Simulation summary

PBEsol gives Sr2EuCaMg2 (space group I4/mmm, tetragonal) (remark: not the ground state) a bulk modulus of 19 GPa.

PBEsol gives TaNbMoRh (space group P4mm, tetragonal) a bulk modulus of 242 GPa.

MACE-MPA-0 (machine-learned potential) predicts that AlVO4 (aluminium orthovanadate) (space group C2/m, monoclinic) has a bulk modulus of 138 GPa.

PET-OMAD-S (machine-learned potential) gives Ga7PSb6 (space group I-4m2, tetragonal) a bulk modulus of 52 GPa.

PBEsol gives ZrAgGe2 (space group P4/nmm) a bulk modulus of 122 GPa.

PBEsol predicts that CrMnCoSi (space group F-43m, cubic) (remark: doubtful) has a bulk modulus of 221 GPa.

PBEsol gives Ba2GaVO6 (space group Fm-3m, cubic) a bulk modulus of 169 GPa.

PET-OMAD-S (machine-learned potential) predicts that W2SeO5 (space group I4/mmm, tetragonal) has a bulk modulus of 196 GPa.

PET-OMAD-S (machine-learned potential) predicts that MgCuPdAu (space group Pmmm, orthorhombic) has a bulk modulus of 130 GPa.

PBEsol predicts that MgRhZn (space group Amm2) has a bulk modulus of 122 GPa.

PET-OMAD-S (machine-learned potential) predicts that La3Au3SbP2H3 (space group R3) has a bulk modulus of 81 GPa.

PET-OMAD-S (machine-learned potential) predicts that CaMg5As4 (space group P-3m1, trigonal) has a bulk modulus of 52 GPa.

HSE06 predicts that NbRh3Ga2 (space group P4/mmm, tetragonal) has a bulk modulus of 231 GPa.

HSE06 predicts that BaSrMg4In2Ga2 (space group Amm2, orthorhombic) has a bulk modulus of 38 GPa.

HSE06 gives TaPt (space group Pmma) a bulk modulus of 268 GPa.

PBEsol predicts that rhombohedral elemental phosphorus has a bulk modulus of 68 GPa. Measurements on P (R-3m) find a bulk modulus of 46 GPa (rhombohedral, powder, high-pressure phase, extrapolated to zero pressure, diamond anvil XRD).

SevenNet-l3i5 (machine-learned potential) predicts that Mo2Al (space group P-3m1, trigonal) has a bulk modulus of 208 GPa.

EAM (force field) predicts that Ti4MoPd (space group P4/mmm, tetragonal) (remark: doubtful: the cell is unstable against strain in DFT) has a bulk modulus of 144 GPa.

optPBE-vdW predicts that Hg3Se2Te (space group P3m1) has a bulk modulus of 38 GPa.

PET-OMAD-S (machine-learned potential) gives Mo2IrNi (space group Pmmm) a bulk modulus of 278 GPa.

PET-OMat-S (machine-learned potential) predicts that TiCoCuAl (space group Pmm2, orthorhombic) has a bulk modulus of 136 GPa.

PET-MAD-S 1.6+D3(BJ) (machine-learned potential) predicts that Sr3Al2O6 (tristrontium aluminate) (space group I4/mmm, tetragonal) has a bulk modulus of 131 GPa.

MACE-MPA-0 (machine-learned potential) gives Ba3LaC4 (space group I4/mmm) (remark: doubtful: it relaxed to a cell whose proportions differ from the given one's by over 8%) a bulk modulus of 43 GPa.

HISS gives TiNbSi4C6 (space group Pmm2) a bulk modulus of 226 GPa.

PBEsol predicts that Mg2PAt (space group I-42d, tetragonal) has a bulk modulus of 32 GPa.

PBEsol predicts that Mg4NiTl (space group I422, tetragonal) has a bulk modulus of 56 GPa.

PET-OMAD-S (machine-learned potential) gives Mg2YAg (space group F-43m, cubic) a bulk modulus of 52 GPa.

PBEsol gives Li3VS2Se2 (space group Cmm2, orthorhombic) a bulk modulus of 11 GPa.

PBEsol gives Ge11C (space group P3m1, trigonal) a bulk modulus of 75 GPa.

PBEsol predicts that CsSnGaF6 (space group P1, triclinic) has a bulk modulus of 19 GPa.

MACE-MPA-0 (machine-learned potential) gives FeMn3PtNi4 (space group Imm2) (remark: not the ground state) a bulk modulus of 136 GPa.

optPBE-vdW predicts that GaBP2 (space group P-4m2) has a bulk modulus of 105 GPa.